KLaSTe (R3m)
functional: WC
orientationally averaged effective hole mass (harmonic average): 0.574 m0

trigonal HfZrTiS₆ (No. 156)
functional: DFT-LDA
computed bandgap energy: 0.26 eV

tetragonal Zr₂SnAsTe₂ (No. 115)
functional: HSE06+D3(BJ)
average volume per atom: 21.8 Å³ per atom

monoclinic CaCd₂Ga₂N₄ (No. 8), lattice fixed to that of CaMg₂Ga₂N₄
functional: evGW@r2SCAN
computed bandgap energy: 1.65 eV

cubic CsRbV₂N₄ (No. 216)
functional: N12-SX
average volume per atom: 17.5 Å³ per atom

GaSb (P42/mnm)
functional: DFT (r2SCAN)
computed Eg^dir: 0.445 eV
observed: GaSb (sphalerite, F-43m): band gap 0.7 eV

polar orthorhombic ZrO₂
functional: HSE06+BSE
refractive index at 589 nm including excitonic effects: 2.343
observed: ZrO2 (phase not stated): refractive index 2.19

RuIrGeSi (Cmmm)
functional: PBEsol+DMFT
largest screened d-shell local moment in the paramagnetic phase: 0.072 μB
largest instantaneous d-shell moment m_inst: 1.435 μB
ratio of the quasiparticle effective mass to the band mass: 1.064

CaAu2GaAl (I-4m2)
functional: r2SCAN+SOC
density of electronic states g(E) within roughly 0.2 eV on either side of the Fermi level: 0.434 states/eV per atom

monoclinic RbVCl₆ (No. 12)
functional: DFT (PBEsol)
formation energy: -1.31 eV atom⁻¹

orthorhombic ZrTiSi₂ (No. 26)
functional: DFT-LDA
density of electronic states g(E) within roughly 0.2 eV on either side of the Fermi level: 0.315 states/eV per atom

tetragonal LaNbSe₄ (No. 88)
functional: GW (G0W0@PBEsol)
computed Eg^dir: 1.657 eV